First-principles data

amorphous-phase InGaZnO₄, Ga atom (bonded to 4 O; 3.97 Å from the defect) at interstitial H (charge +1; as a hydroxyl; nearest metals Zn at 2.2 Å, Zn at 2.4 Å, Zn at 2.7 Å, In at 2.7 Å and In at 2.9 Å) by LAK on r2SCAN geometries (remark: such values missed their lab check; a learned potential made the glass) → quadrupole coupling C_Q of ⁷¹Ga 7.5 MHz